First-principles data

A neutral iridium vacancy (V(Ir)) in TiIrPt2 in No. 123 (32-atom cell) was studied in r2SCAN+SOC, where its DOS within ~0.4 eV of EF equals 0.471 states/eV per atom.
Within GFN1-xTB (tight binding), chlorine at the sulfur position (Cl(S)) in NbWSSe3 in No. 31 (1 in 4) is found to have a DOS within ~0.4 eV of EF of 0.522 states/eV per atom.
Sc2Cu2Zn3 in No. 12 was studied in HSE06, where its DOS within ~0.4 eV of EF equals 0.440 states/eV per atom.
Palladium at the ruthenium position (Pd(Ru)) (next to 3 Ga, 5 Nb and 6 Ru) in Nb3Ru4Ga in No. 166 (25% Pd) was studied in BLYP, where its DOS within ~0.4 eV of EF equals 0.886 states/eV per atom.
Within r2SCAN+D3(BJ), a neutral vanadium vacancy (Vac(V)) (next to 6 S) in ordered WVS3.5Se0.5 in No. 156 (36-atom cell) is found to have a DOS within ~0.4 eV of EF of 0.168 states/eV per atom and a maximum local spin moment of 0.956 Bohr magnetons.
Rh substituting for Co in CoCuO3 in R-3 (1 in 8) was studied in PBEsol, where its DOS within ~0.4 eV of EF equals 0.807 states/eV per atom, its near-EF spin polarization equals -0.85 % and its maximum local spin moment equals 0.301 Bohr magnetons.
Lead at the indium position (Pb(In)) (4-fold site) in Au2CuIn2Sn in No. 115 (1 in 8) was studied in r2SCAN+SOC, where its DOS within ~0.4 eV of EF equals 0.363 states/eV per atom.
Within LDA, Pb substituting for Al (14-fold site) in LaCr4Al8 in C2/m (1 in 16) is found to have a DOS within ~0.4 eV of EF of 0.825 states/eV per atom, a near-EF spin polarization of -3.03 %, a total magnetization of the cell of 3.3 Bohr magnetons and a maximum local spin moment of 0.608 Bohr magnetons.
Within PBEsol, MgHfPt2As2 in No. 122 is found to have a DOS within ~0.4 eV of EF of 0.101 states/eV per atom.
PuRu2Si2 in No. 139 was studied in PBEsol+SOC, where its DOS within ~0.4 eV of EF equals 1.430 states/eV per atom, its maximum local spin moment equals 4.454 Bohr magnetons and its maximum absolute local orbital moment equals 2.585 Bohr magnetons.
Neutral vanadium on the aluminum site in VMoMnFeAl in No. 160 (35-atom cell) was studied in SCAN+rVV10, where its DOS within ~0.4 eV of EF equals 0.599 states/eV per atom.
Ti6GeSi2 in No. 157 was studied in LDA, where its DOS within ~0.4 eV of EF equals 0.759 states/eV per atom.
Within rev-vdW-DF2, neutral selenium on the tungsten site (Se(W)) (site 2 of 3) in NbW3SSe7 in No. 6 (24-atom cell) is found to have a DOS within ~0.4 eV of EF of 0.469 states/eV per atom.
A neutral iridium vacancy (V(Ir)) (site 2 of 3) in Sr2Ir4ZnSn3 in No. 115 (30-atom cell) was studied in r2SCAN, where its DOS within ~0.4 eV of EF equals 0.449 states/eV per atom.
Sc5Si2Sb in No. 69 was studied in HSE06, where its DOS within ~0.4 eV of EF equals 0.884 states/eV per atom.
Within HSE06, vanadium at the indium position in A15 Nb3In (12.5% V) is found to have a DOS within ~0.4 eV of EF of 0.910 states/eV per atom.
A neutral Si interstitial in Ti8PdSi2Sb4 in C2 (30-atom cell) was studied in PBEsol (remark: doubtful: it relaxed to a cell whose proportions differ from the given one's by over 8%), where its DOS within ~0.4 eV of EF equals 0.748 states/eV per atom.
Within OFR2, Mo3Rh5 in No. 38 is found to have a DOS within ~0.4 eV of EF of 0.793 states/eV per atom.
Nickel at the titanium position (Ni(Ti)) in CaTi2O4 in No. 63 (1 in 12) was studied in r2SCAN, where its DOS within ~0.4 eV of EF equals 0.335 states/eV per atom, its near-EF spin polarization equals 4.51 %, its total magnetization of the cell equals 1.974 Bohr magnetons and its maximum local spin moment equals 1.649 Bohr magnetons.
Silver at the nickel position (Ag(Ni)) in delta-Al3Ni2 (1 in 12) was studied in OFR2, where its DOS within ~0.4 eV of EF equals 0.273 states/eV per atom.
La2Te5 in No. 63 was studied in rVV10, where its DOS within ~0.4 eV of EF equals 0.259 states/eV per atom.
Neutral hafnium on the titanium site (Hf(Ti)) (next to 4 C and 2 N) in TiHfCN in No. 25 (32-atom cell) was studied in r2SCAN+SOC, where its DOS within ~0.4 eV of EF equals 0.266 states/eV per atom.
Within r2SCAN+SOC, scandium at the palladium position (Sc(Pd)) in Cu3Au-type PdCu3 (1 in 8) is found to have a DOS within ~0.4 eV of EF of 0.349 states/eV per atom.
CaCo4Sn6 in No. 121 was studied in PBEsol, where its DOS within ~0.4 eV of EF equals 0.490 states/eV per atom, its polycrystalline shear modulus in the Voigt-Reuss-Hill approximation equals 62.66 GPa, its E_Hill equals 158.0 GPa, its stiffness matrix element C11 equals 205.9 GPa, its stiffness matrix element C12 equals 43.34 GPa and its stiffness matrix element C13 equals 71.98 GPa.
Within r2SCAN+SOC, Si11C in No. 115 is found to have a DOS within ~0.4 eV of EF of 0.044 states/eV per atom.
Molybdenum at the vanadium position (Mo(V)) (site 2 of 3) in V7Ir in No. 139 (1 in 28) was studied in HSE06, where its DOS within ~0.4 eV of EF equals 0.697 states/eV per atom.
Within r2SCAN+rVV10+SOC, a neutral aluminum vacancy (V(Al)) (10-fold site) in SrPd4Al8 in No. 12 (26-atom cell) is found to have a DOS within ~0.4 eV of EF of 0.338 states/eV per atom.
Rhodium at the indium position (Rh(In)) in fluorite-type AuIn2 (1 in 16) was studied in HSE06 (remark: doubtful), where its DOS within ~0.4 eV of EF equals 0.334 states/eV per atom.
Within PBEsol, Ba8GaFe3Se4 in No. 8 is found to have a DOS within ~0.4 eV of EF of 0.811 states/eV per atom, a near-EF spin polarization of -44.39 %, a maximum local spin moment of 2.265 Bohr magnetons and a mixing enthalpy with respect to Cmcm Ba2GaSe and Cmcm Ba2FeSe of -3.763 meV atom⁻¹.
GdNiGa4 in No. 11 was studied in PBEsol, where its DOS within ~0.4 eV of EF equals 0.394 states/eV per atom, its near-EF spin polarization equals -21.11 % and its maximum local spin moment equals 6.903 Bohr magnetons.
A neutral copper vacancy (V(Cu)) in RuCo2CuAl4 in No. 166 (32-atom cell) was studied in HSEsol, where its DOS within ~0.4 eV of EF equals 0.377 states/eV per atom.
Within HSE06, tantalum at the niobium position (Ta(Nb)) in Zr4NbZn3 in No. 123 (1 in 4) is found to have a DOS within ~0.4 eV of EF of 0.669 states/eV per atom.